Calculations on HfCl4 adsorbed on a full inhibitor layer of pinacolborane (bound by HBpin → BC6H12O2* + ½ H2; 2.7 per nm²), less one molecule per cell, on W (110), bare (surface cell area 1.48 nm², p = 10 Pa) with transition-state theory on rev-vdW-DF2//r2SCAN+rVV10 (remark: not checked against measurements; the inhibitors move aside, over an unknown barrier; with estimated vibrations) yield a lg θeq for molecular adsorption at 250 °C, with no reactions considered of 0.0.
Calculations on H2O adsorbed on a full inhibitor layer of 1-hexyne (bound by BuCCH + OH* → C6H9* + H2O; 5.0 per nm²) on amorphous HfO2 surface bearing 6.7 OH groups per nm² (surface cell area 1.19 nm², p = 10 Pa) with transition-state theory on optB88-vdW//r2SCAN+rVV10 (remark: r2SCAN+rVV10 missed its lab check on layers' densities and losses; one patch of a glass that a learned potential made; the reference surface relaxed to a lower form) yield a lg θeq for molecular adsorption at 250 °C, with no reactions considered of -4.3.
Calculations on tricarbonyl(trimethylenemethane)ruthenium adsorbed on a full inhibitor layer of butylphosphonic acid (bound by BuPO3H2 + OH* → PC4H10O3* + H2O; 3.4 per nm²), less one molecule per cell, on amorphous MoO3 surface bearing 4.1 OH groups per square nanometer, a model of the native oxide on Mo metal (surface cell area 1.46 nm², p = 10 Pa) with transition-state theory on optB88-vdW//r2SCAN+rVV10 (remark: not checked against measurements; a structure isn't fully relaxed; one patch of a glass that a learned potential made; the reference layer relaxed to a lower form; with estimated vibrations) yield a lg θeq for molecular adsorption at 250 °C, with no reactions considered of -6.0.
Calculations on SiH2I2 adsorbed on a full inhibitor layer of (dimethylamino)trimethylsilane (bound by SiMe3(NMe2) + H* → SiC3H9* + C2H7N; 2.8 per nm²), less one molecule per cell, on amorphous SiO2 with 4.1 OH per nm² (1.45 nm² cell, gas at 10 Pa) with transition-state theory on optB88-vdW//r2SCAN+rVV10 (remark: not checked against measurements; one patch of a glass that a learned potential made; the slab has a lower form; with estimated vibrations) yield a lg θeq for molecular adsorption at 400 °C, with no reactions considered of -8.8.
Calculations on bis(ethylcyclopentadienyl)ruthenium adsorbed on a full inhibitor layer of 1,2-ethanedithiol (bound by ethanedithiol + NH2* → C2H5S2* + NH3; 3.4 per nm²) on a-Si3N4 surface bearing 4.3 NH2 groups and 4.3 NH groups per nm² (surface cell area 1.16 nm², p = 10 Pa) with transition-state theory on HSE06-D3(BJ)//r2SCAN+rVV10 (remark: not checked against measurements; crowded by its periodic images; one patch of a glass that a learned potential made; the reference layer relaxed to a lower form; the slab has a lower form; with estimated vibrations) yield a lg θeq for molecular adsorption at 250 °C, with no reactions considered of -7.4.
With transition-state theory on r2SCAN+rVV10, we obtain for H2 adsorbed on a full inhibitor layer of benzenethiol (bound by PhSH → C6H5S* + ½ H2; 2.0 per nm²) on Mo (110), bare (surface cell area 1.54 nm², p = 10 Pa) (remark: this method missed its lab check on layers' densities and losses; includes a rearrangement of the surface) a lg θeq for molecular adsorption at 250 °C, with no reactions considered of -7.7.
With transition-state theory on r2SCAN+rVV10, we obtain for (1,3-cyclohexadiene)(p-cymene)ruthenium adsorbed on a full inhibitor layer of acetylacetone (enol) (bound by Hacac → C5H7O2* + ½ H2; 3.4 per nm²) on clean TiN (100) facet (surface cell area 1.78 nm², p = 10 Pa) (remark: not checked against measurements; its electronic state is in doubt; with estimated vibrations) a lg θeq for molecular adsorption at 250 °C, with no reactions considered of -8.7.
Calculations on bis(ethylcyclopentadienyl)ruthenium adsorbed on a full inhibitor layer of p-toluidine (bound by toluidine → C7H8N* + ½ H2; 4.0 per nm²), less one molecule per cell, on Cu (111), bare (surface cell area 1.48 nm², p = 10 Pa) with transition-state theory on optB88-vdW//r2SCAN+rVV10 (remark: not checked against measurements; with estimated vibrations) yield a lg θeq for molecular adsorption at 250 °C, with no reactions considered of -5.4.